1. Ac4Cu2Ag2O4SeS3 [Fmm2]: TASK mean electron effective mass 0.39 m_e
2. Sr-Ag compound Sr2Ag [C2/m], potassium on the strontium site (3-fold site), 1 in 24: PBEsol substitution energy 0.60 eV
3. titanium osmium ruthenium silicide TiOsRuSi [F-43m], gallium on the silicon site, 1 in 8: r2SCAN substitution energy 0.79 eV
4. Zr-Rh-Zn compound ZrRh3Zn2 [P-3m1], (10-10) slab, 7.5 Å film: HSE06 calculated band gap 0.00 eV